DFT results

orthorhombic As1 Cu1 Se1 in Pnma was studied in r2SCAN+rVV10, where its compression modulus equals 72 GPa.

orthorhombic Co2 Mg3 Tb2 in Cmmm was studied in r2SCAN, where its compression modulus equals 51 GPa.

Within r2SCAN, Sr3Cu2Sn7 in Cmmm is found to have a compression modulus of 51 GPa.

Within r2SCAN+rVV10, kotulskite (PdTe) is found to have a compression modulus of 111 GPa.

Mo2As3P in Cm was studied in r2SCAN, where its compression modulus equals 160 GPa.

hexagonal Sc4 Se3 Tl1 in P6_3/mmc was studied in PBEsol, where its compression modulus equals 82 GPa.

Zr3InH2 in Ama2 was studied in r2SCAN, where its compression modulus equals 102 GPa.

Within r2SCAN, orthorhombic Nd2 Si3 Zn1 in Imm2 is found to have a compression modulus of 90 GPa.

Within r2SCAN, Pd5Ag2Sb in I4/mmm is found to have a compression modulus of 149 GPa.

La6ZnSi2 in P-62m was studied in r2SCAN, where its compression modulus equals 49 GPa.

tetragonal Ca2 N2 Zn1 in I4/mmm was studied in r2SCAN, where its compression modulus equals 88 GPa.

orthorhombic Ir1 Mo5 Ta6 in Immm was studied in r2SCAN, where its compression modulus equals 251 GPa.

monoclinic Bi1 In2 S6 Sc1 in P2_1/m (treated as non-magnetic) was studied in r2SCAN+rVV10, where its compression modulus equals 64 GPa.

Within r2SCAN+rVV10, KSeO2F in P21/m is found to have a compression modulus of 24 GPa.

monoclinic Fe2 O7 P2 in P2_1/c was studied in r2SCAN+U, where its compression modulus equals 104 GPa.

Within r2SCAN, rhombohedral Ba3 Mo1 O6 in R-3 is found to have a compression modulus of 87 GPa.

Within r2SCAN, rhombohedral C1 N3 Nb4 in R-3m is found to have a compression modulus of 290 GPa.

orthorhombic Au2 Ba1 Mg5 in Immm was studied in r2SCAN, where its compression modulus equals 43 GPa.

Within r2SCAN+U, trigonal F6 Ga1 K1 Ni1 in P312 is found to have a compression modulus of 43 GPa.

monoclinic Li5 Ni5 O12 Sn2 in C2 was studied in r2SCAN+U, where its compression modulus equals 142 GPa.

Within r2SCAN+rVV10, monoclinic Ag2 Ge1 S2 Te1 in Cc is found to have a compression modulus of 51 GPa.

tetragonal Se2 Si1 in I-42d was studied in r2SCAN, where its compression modulus equals 24 GPa.

Within r2SCAN+U, orthorhombic Ba1 Ni1 O5 Y2 in Immm is found to have a compression modulus of 144 GPa.

orthorhombic Hf4 N5 Na1 in Immm was studied in r2SCAN, where its compression modulus equals 230 GPa.

Within r2SCAN, V2Cu in Immm is found to have a compression modulus of 138 GPa.

Within r2SCAN, cubic Ca3 S4 Zn1 in P-43m is found to have a compression modulus of 48 GPa.

tetragonal Ge2 Mg1 Tb2 in P4/mbm was studied in r2SCAN, where its compression modulus equals 79 GPa.

Within r2SCAN, trigonal Ge2 Mg2 Sc1 in P-3m1 is found to have a compression modulus of 64 GPa.

hexagonal Pd2 Pt3 Sm1 in P6/mmm was studied in r2SCAN, where its compression modulus equals 184 GPa.

trigonal Au2 In1 Mg3 in P-3m1 was studied in r2SCAN, where its compression modulus equals 77 GPa.

Within r2SCAN, zinc blende CoO is found to have a compression modulus of 147 GPa. Experiment gives CoO (Fm-3m) a bulk modulus of 180 GPa.

Within r2SCAN, monoclinic C3 Ti5 V1 in C2/m is found to have a compression modulus of 154 GPa.